First-principles data

Compound & Space group & Functional & Remark & Calculated energy band gap [eV] \\
\hline
SrF2 & Pnma & DD-RSH-CAM with spin-orbit coupling & - & 13.17 \\
Sc2HgO4 & C2/m & DD-r2SCANH with spin-orbit coupling & - & 5.27 \\
CoVO4 & I4/mmm & r2SCAN+U & - & 0.00 \\
BaAlBO4 & Pna21 & G0W0 with spin-orbit coupling & - & 7.20 \\
TaCs3S4 & Pnma & an optimally tuned hybrid with spin-orbit coupling & - & 4.91 \\
BeZr2C2 & P63/mmc & r²SCAN & - & 0.00 \\
Al3Ti2Zr3 & P63/mcm & r²SCAN & - & 0.00 \\
C3N & R-3m & HSE & - & 0.23 \\
CdSiN2 & I-42d & HSEsol & - & 3.11 \\
CuLu2PS2 & R3m & HSE & - & 1.10 \\
Ca2CdSb2 & Pnma & HSE & - & 0.79 \\
ZnBe2N2 & P-3m1 & HSE & - & 1.94 \\
Al2ZnTe4 & I-4 & HSE & - & 2.44 \\
AlFe5VTi3 & R-3m & HSE & - & 0.00 \\
Cr(OH)Br2·H2O & Cm & r2SCAN+U+rVV10 & - & 1.91 \\
Al2SbAsO6 & R3 & rev-vdW-DF2 & - & 3.33 \\
SClF8As & P21 & r2SCAN+D4 & - & 5.52 \\
SnLaBr5 & Amm2 & HSE & - & 3.05 \\
SnSm2S5 & Pbam & HSE & 4f levels left out & 0.75 \\
Zr2N2Se & P63/mmc & GW (G₀W₀@r2SCAN) & - & 1.19 \\
CsCu2Sc3Te6 & C2/m & HSE & - & 0.64 \\
PtNaKH4 & Pmmm & HSE & - & 1.46 \\
NbKCl6 & I-4 & evGW0 & - & 4.86 \\
Cu3Ce3Ge2Si & P-62m & r²SCAN & - & 0.00 \\